Computed values

formula & case & theory & remark & result \\
\hline
amorphous SiO2 with a surface Si-CH3 density of 4.1 nm⁻² & F atom (in ClF, which has no bond to the surface; bonded to Cl) of reacted ClF3 (split into ClF (with no bond to the surface), CH3F (with CH3 from the slab, with no bond to the surface) and F (on Si)), surface coverage 0.69 nm⁻² & r2SCAN+rVV10 & one small patch, and a learned potential made the glass; other products may be lower & d(F–Cl) 1.64 Å; height along the surface normal, measured from the adsorbate-free slab's topmost heavy atom 0.8 Å \\
non-crystalline HfO2 carrying 6.7 OH per nm² of surface & F atom (in ClF, which has no bond to the surface; bonded to Cl; accepting an H bond from O) of reacted ClF3 (split into ClF (with no bond to the surface) and 2 × F (on Hf)), surface coverage 0.84 nm⁻² & r2SCAN+rVV10 & one small patch, and a learned potential made the glass; other products may be lower & d(F–Cl) 1.70 Å; hydrogen-bond distance to the H of the donor O–H group 2.18 Å; height along the surface normal, measured from the adsorbate-free slab's topmost heavy atom -0.1 Å \\